1. B20 NiSi (space group P213), Nb substituting for Si, 1 in 16: SCAN+rVV10 electronic density of states near the Fermi level (within about 0.4 eV) 0.398 states/eV per atom
2. Pd4Ga3Ge (space group R3), Li substituting for Ga, 1 in 12: HSE06 hybrid DFT electronic density of states near the Fermi level (within about 0.4 eV) 0.148 states/eV per atom
3. Ta3Ru4Cu (space group Pmmm), neutral B interstitial, 32-atom cell: DFT-LDA electronic density of states near the Fermi level (within about 0.4 eV) 0.571 states/eV per atom
4. CaPbCu₂As₂F₂ (space group Imma): DFT (PBEsol) electronic density of states near the Fermi level (within about 0.4 eV) 0.373 states/eV per atom, highest Gamma-point phonon wavenumber of the calculated cell 361.4 1/cm, mixing energy relative to CaCuAsF and PbCuAsF in the P4/nmm structure -3.404 meV per atom
5. Au7Ag3 (space group C2/m): r²SCAN+rVV10 electronic density of states near the Fermi level (within about 0.4 eV) 0.252 states/eV per atom
6. Ca2PdAu (space group P4/mmm), Na substituting for Ca, 1 in 16: HSE06 hybrid DFT electronic density of states near the Fermi level (within about 0.4 eV) 0.345 states/eV per atom
7. YC (space group C2/m): HSEsol electronic density of states near the Fermi level (within about 0.4 eV) 0.441 states/eV per atom
8. ZrTi₅N₆ (space group P4/mmm), neutral native N interstitial, 48-atom simulation cell: r2SCAN meta-GGA electronic density of states near the Fermi level (within about 0.4 eV) 0.386 states/eV per atom
9. Ti₃TaC₂ (space group R3̄m), Ge-for-C substitution (next to 6 Ti), substitution level 1/8: DFT (PBEsol) electronic density of states near the Fermi level (within about 0.4 eV) 0.690 states/eV per atom
10. AuAgIn (space group I4mm), Mg-for-In substitution, with 20% magnesium: HSE03 electronic density of states near the Fermi level (within about 0.4 eV) 0.262 states/eV per atom
11. hexagonal tungsten monocarbide: AM05 electronic density of states near the Fermi level (within about 0.4 eV) 0.169 states/eV per atom
12. IrSn (space group P3̄m1), Ge-for-Sn substitution, substitution level 1/18: DFT (PBEsol) electronic density of states near the Fermi level (within about 0.4 eV) 0.415 states/eV per atom
13. Y₃RhZn₂ (space group P4/mmm): mBEEF electronic density of states near the Fermi level (within about 0.4 eV) 0.651 states/eV per atom
14. Ba₃Nb₂S₇ (space group I4/mmm), neutral native S interstitial, 24-atom simulation cell: rev-vdW-DF2 electronic density of states near the Fermi level (within about 0.4 eV) 0.273 states/eV per atom
15. Zr₆GaAl (space group P6̄m2), neutral Al-on-Ga antisite defect, 48-atom simulation cell: r2SCAN meta-GGA electronic density of states near the Fermi level (within about 0.4 eV) 0.837 states/eV per atom
16. PdZnIn₄ (space group P4/mmm), Tl-for-In substitution, substitution level 1/16: r2SCAN meta-GGA electronic density of states near the Fermi level (within about 0.4 eV) 0.320 states/eV per atom
17. Y₆PdBi₂ (space group P31m): HISS electronic density of states near the Fermi level (within about 0.4 eV) 0.889 states/eV per atom
18. Pd₃Tl₂Se₂ (space group R3̄m): OFR2 electronic density of states near the Fermi level (within about 0.4 eV) 0.543 states/eV per atom
19. ZrNbAlC (space group P6̄m2), neutral H at an interstitial site, 32-atom simulation cell: DFT-LDA electronic density of states near the Fermi level (within about 0.4 eV) 0.363 states/eV per atom
20. TiMoSiC₃ (space group P3m1): HSE12s electronic density of states near the Fermi level (within about 0.4 eV) 0.176 states/eV per atom
21. Hf₂TiSe₄Te₂, neutral Te vacancy (next to 1 Hf and 2 Ti) in a sheet, 27-atom simulation cell: MS-PBEl electronic density of states near the Fermi level (within about 0.4 eV) 0.376 states/eV per atom
22. Ti₂WMoSe₈ (space group Imm2), Sb-for-Se substitution (site 3 of 4), substitution level 1/16: GFN1-xTB (tight binding) (remark: doubtful: it relaxed to a cell whose proportions differ from the given one's by over 8%) electronic density of states near the Fermi level (within about 0.4 eV) 0.572 states/eV per atom
23. niobium gallium carbide MAX phase, Hf-for-Nb substitution, substitution level 1/16: r²SCAN+SOC electronic density of states near the Fermi level (within about 0.4 eV) 0.383 states/eV per atom
24. LiSnS2 (space group R-3m): DFT-LDA electronic density of states near the Fermi level (within about 0.4 eV) 0.353 states/eV per atom
25. CuTeSe (space group P2₁3), P-for-Se substitution, with 25% phosphorus: HSE06 hybrid DFT electronic density of states near the Fermi level (within about 0.4 eV) 0.508 states/eV per atom
26. A15 Cr₃Rh (space group Pm3̄n), Y-for-Rh substitution, with 25% yttrium: DFT (PBEsol) electronic density of states near the Fermi level (within about 0.4 eV) 1.202 states/eV per atom
27. Nb₃S₄ (space group P6₃/m): GFN1-xTB (tight binding) electronic density of states near the Fermi level (within about 0.4 eV) 0.953 states/eV per atom
28. MgCo₂V₂O₈ (space group C2/m), Sn-for-vanadium substitution, substitution level 1/4: DFT (PBEsol) electronic density of states near the Fermi level (within about 0.4 eV) 0.482 states/eV per atom, spin polarization near the Fermi level -67.55 %, total spin magnetic moment of the cell 12.96 μ_B, largest atomic spin magnetic moment 2.598 μ_B
29. Ta₅W₃ (space group Im3̄m): vdW-DF3-opt2 electronic density of states near the Fermi level (within about 0.4 eV) 0.932 states/eV per atom
30. W₂Fe₃Si (space group P6₃/mmc): r2SCAN meta-GGA electronic density of states near the Fermi level (within about 0.4 eV) 0.548 states/eV per atom, spin polarization near the Fermi level 8.52 %, largest atomic spin magnetic moment 2.478 μ_B
31. CaLa2InO (space group P2/m), Pb substituting for In, 1 in 6: r2SCAN meta-GGA electronic density of states near the Fermi level (within about 0.4 eV) 0.585 states/eV per atom
32. PtAg4 (space group I4/m): r²SCAN+D3(BJ) electronic density of states near the Fermi level (within about 0.4 eV) 0.262 states/eV per atom